1. Lu₂Co₄B₄C₂H (space group Amm2), NM calculation: DFT-r2SCAN formation energy per atom -0.37 eV per atom
2. GaSb, doped with 10^20.4 cm⁻³ Zn, grown at 700 °C with anion share 0.8: VASP (PBEsol with hybrid band edges) log10 of the hole concentration in cm⁻³ 20.39, acceptor ionization energy 0.0107 eV, log10 of the solubility limit in cm⁻³ 20.44, dopant supersaturation -0.0248 eV
3. Pd2ZnH2 (space group I4/mmm), (114) surface: DFT-PBE γ_surf 0.83 J/m²
4. In-doped SiGe (5% Ge, [In] = 10^15.4 cm⁻³) grown at 700 °C: VASP (PBEsol) (remark: in holes, at the solubility limit) doping limit in cm⁻³ (log10) 16.31
5. Ce₂ThO₆ (space group I4/mmm): DFT-HSE06 calculated Eg^dir 3.49 eV
6. antiperovskite La3InO (space group Pm-3m), (211) surface: DFT-PBE γ_surf 0.97 J/m²
7. Ca₂BeAs₂ (space group Ibam): the study of doping limits (r²SCAN+rVV10, against HSE06's band edges) p-type Fermi level limit above Ev -0.45 eV, n-type pinning energy below the CBM 0.37 eV
8. Cu2ZnCl4 (space group Fd-3m): DFT-r2SCAN calculated Eg^dir 1.30 eV
9. rock-salt CsCl: DD-RSH-CAM with spin-orbit coupling calculated VBM–CBM gap 8.65 eV [measured: CsCl (CsCl type, Pm-3m): band gap 8.3 eV (mostly low-temperature values)]
10. SiC: 4H-SiC with 2 O and 1 H added, structure 18fb96: our DFT code (PBEsol) energy change from the start -0.80 eV
11. Ra₃BiN (110) (space group Pm-3m), another cut of the same face: r²SCAN+rVV10 γ_surf 0.83 J/m²
12. Y₄Ti₃WSi₄ (space group P-42m), NM calculation: DFT-r2SCAN mean atomic volume 20.2 Å^3/atom